* FeCuIO6 [Pc, monoclinic]: r2SCAN meta-GGA Cu 3d PDOS per atom integrated over occupied states 9.2, occupied Cu 3d band center relative to the valence band maximum -2.49 eV, Fe 3d PDOS per atom integrated over occupied states 5.7, occupied Fe 3d band center relative to the valence band maximum -4.80 eV, I 5p PDOS per atom integrated over occupied states 1.5, occupied I 5p band center relative to the valence band maximum -7.74 eV
* CdPt2Sr2 [Immm, orthorhombic]: r2SCAN meta-GGA Pt 5d PDOS per atom integrated over occupied states 9.4, normalized first moment of the occupied Pt 5d projected density of states about EF -2.94 eV, Cd 4d PDOS per atom integrated over occupied states 10, normalized first moment of the occupied Cd 4d projected density of states about EF -9.15 eV
* Ca4PS2 [Cmcm, orthorhombic]: r2SCAN+rVV10 P 3p PDOS per atom integrated over occupied states 4.9, normalized first moment of the occupied P 3p projected density of states about EF -2.71 eV, S 3p PDOS per atom integrated over occupied states 5.4, normalized first moment of the occupied S 3p projected density of states about EF -4.66 eV
* Fe3W4N8 [C2/m]: r2SCAN meta-GGA Fe 3d PDOS per atom integrated over occupied states 6.2, normalized first moment of the occupied Fe 3d projected density of states about EF -3.88 eV, W 5d PDOS per atom integrated over occupied states 4.0, normalized first moment of the occupied W 5d projected density of states about EF -4.14 eV, N 2p PDOS per atom integrated over occupied states 4.2, normalized first moment of the occupied N 2p projected density of states about EF -4.68 eV
* SnCs2Br2F4 [I4/mmm, tetragonal]: r2SCAN+rVV10 Cs 5p PDOS per atom integrated over occupied states 6.0, occupied Cs 5p band center relative to the valence band maximum -5.89 eV, Sn 5s PDOS per atom integrated over occupied states 0.7, occupied Sn 5s band center relative to the valence band maximum -6.33 eV, Sn 5p PDOS per atom integrated over occupied states 0.9, occupied Sn 5p band center relative to the valence band maximum -3.58 eV
* NbTi3O8 [Cmc2_1, orthorhombic]: r2SCAN+U Ti 3d PDOS per atom integrated over occupied states 1.9, occupied Ti 3d band center relative to the valence band maximum -5.31 eV, Nb 4d PDOS per atom integrated over occupied states 2.5, occupied Nb 4d band center relative to the valence band maximum -6.52 eV, O 2p PDOS per atom integrated over occupied states 4.9, occupied O 2p band center relative to the valence band maximum -5.10 eV
* Au8Zn2Si [Cm]: r2SCAN meta-GGA Au 5d PDOS per atom integrated over occupied states 9.7, normalized first moment of the occupied Au 5d projected density of states about EF -4.87 eV, Zn 3d PDOS per atom integrated over occupied states 10, normalized first moment of the occupied Zn 3d projected density of states about EF -7.72 eV, Si 3p PDOS per atom integrated over occupied states 3.3, normalized first moment of the occupied Si 3p projected density of states about EF -4.93 eV
* PdFeYGe2 [I-4m2, tetragonal]: r2SCAN meta-GGA Ge 4s PDOS per atom integrated over occupied states 1.4, normalized first moment of the occupied Ge 4s projected density of states about EF -9.44 eV, Ge 4p PDOS per atom integrated over occupied states 3.1, normalized first moment of the occupied Ge 4p projected density of states about EF -3.54 eV
* Zr2InN [P63/mmc]: r2SCAN meta-GGA Zr 4d PDOS per atom integrated over occupied states 2.8, normalized first moment of the occupied Zr 4d projected density of states about EF -2.76 eV, In 5s PDOS per atom integrated over occupied states 1.1, normalized first moment of the occupied In 5s projected density of states about EF -5.69 eV, In 5p PDOS per atom integrated over occupied states 2.2, normalized first moment of the occupied In 5p projected density of states about EF -2.75 eV
* SnAl2Ag2S6 [C2/m, monoclinic]: r2SCAN meta-GGA Ag 4d PDOS per atom integrated over occupied states 9.8, occupied Ag 4d band center relative to the valence band maximum -2.96 eV, Al 3p PDOS per atom integrated over occupied states 1.7, Sn 5s PDOS per atom integrated over occupied states 1.1, occupied Sn 5s band center relative to the valence band maximum -7.66 eV, Sn 5p PDOS per atom integrated over occupied states 2.0
* Zn3Pt2Hf [P6/mmm, hexagonal]: r2SCAN meta-GGA Hf 5d PDOS per atom integrated over occupied states 3.1, normalized first moment of the occupied Hf 5d projected density of states about EF -2.43 eV, Pt 5d PDOS per atom integrated over occupied states 9.1, normalized first moment of the occupied Pt 5d projected density of states about EF -3.73 eV, Zn 3d PDOS per atom integrated over occupied states 10, normalized first moment of the occupied Zn 3d projected density of states about EF -7.60 eV
* PdY3O6 [R-3, rhombohedral]: r2SCAN meta-GGA Y 4d PDOS per atom integrated over occupied states 1.2, occupied Y 4d band center relative to the valence band maximum -3.42 eV, Pd 4d PDOS per atom integrated over occupied states 8.2, occupied Pd 4d band center relative to the valence band maximum -3.21 eV, O 2p PDOS per atom integrated over occupied states 4.9, occupied O 2p band center relative to the valence band maximum -2.97 eV
* RuNbSb half-Heusler: r2SCAN meta-GGA Sb 5p PDOS per atom integrated over occupied states 3.4, occupied Sb 5p band center relative to the valence band maximum -3.54 eV
* Sr2FeZrO6 [Fm-3m]: r2SCAN+U Fe 3d PDOS per atom integrated over occupied states 5.6, normalized first moment of the occupied Fe 3d projected density of states about EF -6.11 eV, Zr 4d PDOS per atom integrated over occupied states 1.9, normalized first moment of the occupied Zr 4d projected density of states about EF -3.75 eV, O 2p PDOS per atom integrated over occupied states 5.1, normalized first moment of the occupied O 2p projected density of states about EF -2.72 eV
* ordered Ba0.5Sr0.5Y2CuO5 [Pmc2_1, orthorhombic]: r2SCAN+U O 2p PDOS per atom integrated over occupied states 5.1, occupied O 2p band center relative to the valence band maximum -1.98 eV
* Hf2CS [R3m]: r2SCAN meta-GGA Hf 5d PDOS per atom integrated over occupied states 3.0, C 2p PDOS per atom integrated over occupied states 3.3, normalized first moment of the occupied C 2p projected density of states about EF -4.22 eV, S 3p PDOS per atom integrated over occupied states 4.6, normalized first moment of the occupied S 3p projected density of states about EF -5.79 eV